[r2SCAN meta-GGA] RbBa2F5 (space group C2/c): computed electronic band gap = 5.94 eV
[HSE06 hybrid DFT] CsNaSn2 (space group C2/c): computed electronic band gap = 1.10 eV
[HSEsol] strontium nitride fluoride (Sr₂NF) (space group No. 166): computed electronic band gap = 2.67 eV
[GGA-PBE] lithium lanthanum telluride (LiLaTe₂) (space group No. 62): computed electronic band gap = 1.72 eV
[HSE06 hybrid DFT] cesium strontium mercury antimonide (CsSrHgSb) (space group No. 216): computed electronic band gap = 1.25 eV
[HSE06 hybrid DFT] KCuPdO2 (space group Imma): computed electronic band gap = 2.70 eV
[HSE06 hybrid DFT] radium strontium iodide (RaSrI₃) (space group No. 36): computed electronic band gap = 0.78 eV
[HSE06 hybrid DFT] tungsten molybdenum selenide (WMo₂Se₆) (space group No. 189): computed electronic band gap = 1.77 eV